Simulation summary

rigid-ion Morse (force field) gives the (001) surface plane of monoclinic GeSnO$_{4}$ (P2$_{1}$/c, no. 14) (7.7 Å film) a specific surface energy of 1.95 J/m².
DFT (PBE) predicts that a neutral missing Si atom in tetragonal Ge$_{3}$Si (P$\bar{4}$m2, no. 115) (32-atom cell, Ge-rich) has a formation enthalpy of 2.65 eV.
DFT (PBEsol) gives NbVW2 (P2/m) a density of states within about 0.4 eV of the Fermi energy of 0.785 states/eV per atom.
DFT (PBEsol) predicts that the (11$\bar{2}$0) surface plane of trigonal Be$_{2}$YTaSi$_{2}$ (P$\bar{3}$m1, no. 164) (3.7 Å film) has a vacuum work function of 4.25 eV.